Computed values

According to PW91, the (11-20) surface of AgInTe2 in R3m (9.2 Å film) has an electron affinity of 4.4 eV.

According to HSE06@PBE, an Al<sub>2</sub>CS(11-20) slab in No. 160 (thickness t = 3.5 Å) has an electron affinity of 2.7 eV.

According to PBEsol, a neutral Ba vacancy in Ba2HfNbO6 in P4/mmm (30-atom cell) has a mean outward shift of the defect site's first shell of neighbours of 0.067 Å and a largest shift of a host atom of 0.118 Å.

At the PBE level, a CdHgSe<sub>2</sub>(110) slab in No. 31 (thickness t = 11.4 Å) shows a mean distance to the nearest neighbour of 2.634 Å, a distance between the film's outermost nuclei of 9.395 Å and a shortest distance between two atoms of 2.564 Å.